Crystal	Case	Method	Remark	Result
Be atom inserted into amorphous Mo2C	atom relaxed after insertion at the largest voids, unweighted mean over sites	PBEsol on r2SCAN geometries	the same calculation in r2SCAN missed its lab check; a learned potential made the glass; single hops understate the barrier to diffusion	lowest single-hop migration barrier 1.47 eV; E_sol at the saddle point of the easiest hop, referenced to bulk Be 1.18 eV
Sn atom inserted into amorphous TiB2	atom relaxed after insertion at the largest voids, unweighted mean over sites	DFT-r2SCAN	this method missed its lab check; a learned potential made the glass; the glass settled further at some sites; single hops understate the barrier to diffusion	lowest single-hop migration barrier 3.11 eV